Calculated properties

crystal	space group	case	method	result
ordered In0.75Ga0.25Se	Cmmm	+3% uniaxial deformation along [001]	MACE-MPA-0 (machine-learned potential)	volume 26 Å³ per atom
Pb3HgSTe3	Pmm2	-	PET-OMat-S (machine-learned potential)	bulk modulus 27 GPa